Computed values

With r²SCAN, we obtain for In3Pd4Hf2 (P-3m1) an imaginary dielectric function ε_2 (interband only) at 3 eV of 14 and an imaginary dielectric function ε_2 (interband only) at 5 eV of 11.
With r²SCAN+rVV10, we obtain for InY5Se4 (I4/m) a centroid of the occupied Se 4p PDOS (E_F = 0) of -4.98 eV.
With r²SCAN, we obtain for AmCs2O2F4 (C2/m) an electron DOS mass m_de of 14 m_0, an effective density of states for electrons at T = 300 K of 1.4e+21 cm^-3, an energy distance to the next-lowest conduction band with the same spin orientation of 0.40 eV, a spin splitting between the conduction band edges of 0.91 eV, a hole effective mass of 22 m_0 and a m_h* (DOS) of 12 m_0.
Calculations on EuPdTl2 (Cmcm) with r²SCAN yield a bulk modulus B of 54 GPa.
Calculations on V3InO9 (C2/c) with r²SCAN yield a second-order elastic constant C44 of 13.2 GPa, a second-order elastic constant C55 of 30.3 GPa, a second-order elastic constant C66 of 29.6 GPa, a second-order elastic constant C15 of -3.6 GPa, a second-order elastic constant C25 of 7.8 GPa and a second-order elastic constant C35 of 6.9 GPa.
With r²SCAN, we obtain for ordered CuSe0.5S1.5 (Pm) a luminous transmittance of a 10 nm thick film of 77 %, a hyperbolic spectral bandwidth Δ(ħω) of 0.00 eV and a ⟨ε_2^inter⟩ (800–2500 nm) of 10.
Calculations on CrMn2F6 (P42/mnm) with r²SCAN+U yield a magnitude of e²qQ/h at the Cr site of 38.9 MHz and a Cr NQR frequency ν_NQR (highest line) of 19.6 MHz.
Calculations on Ga2Pt4Sr3 (C2/m) with r²SCAN yield an orbital-resolved DOS at E_F for Sr 4d (eV⁻¹ per Sr atom) of 0.23, an orbital-resolved DOS at E_F for Pt 5d (eV⁻¹ per Pt atom) of 0.20, an orbital-resolved DOS at E_F for Ga 4s (eV⁻¹ per Ga atom) of 0.068 and an orbital-resolved DOS at E_F for Ga 4p (eV⁻¹ per Ga atom) of 0.43.
With r²SCAN, we obtain for Bi3La3O11 (Pn-3) a density of states at the Fermi level with spin-orbit coupling of 0.23 per eV per atom.
Calculations on TiZr2Te6 (C2/m) with r²SCAN+rVV10 yield an imaginary dielectric function ε_2 (interband only) at 3 eV of 7.9 and an imaginary dielectric function ε_2 (interband only) at 5 eV of 7.8.
With HSE, we obtain for C3H12F3N (Pnma) a calculated smallest direct gap of 9.49 eV and a calculated band gap including spin-orbit coupling of 9.46 eV.
With r²SCAN, we obtain for Nb2As (Pnma) a mean Bader basin volume V_Bader of Nb of 15.9 Å3 and a mean Bader basin volume V_Bader of As of 19.3 Å3.